Simulation summary

| formula | case | functional | remark | largest free energy barrier at 25 °C measured from the reactants or any preceding minimum [kJ mol⁻¹] | log10 of the Eyring rate constant per bond (s⁻¹) at 25 °C and 1 M etchant |
|---|---|---|---|---|---|
| the aqueous cleavage of the Si-Si bond of Si(OH)-Si across the dimer of a nine-atom cage cut from Si(100) and capped with H (a cluster model of silicon) by OH⁻ | 3 further explicit waters, etchant at 1 mol/L, direct path with no adduct | ωB97M-V/C-PCM//B3LYP-D4 | this method missed its lab check; a lower path may exist | 64.1 | 1.6 |